Calculated properties

compound, space group, system, method, ΔHf [eV/atom]
intermetallic PaMn2Ga2, "I4/mmm, #139", -, r²SCAN, -0.28
Zn2O(CN2), "P-4m2, #115", -, r²SCAN+rVV10, -0.65
strontium lanthanum scandium oxide Sr2LaScO5, "Ccce, #68", NSP calculation, r²SCAN, -3.33
AgWOF5, "C2/c, #15", -, r²SCAN, -2.39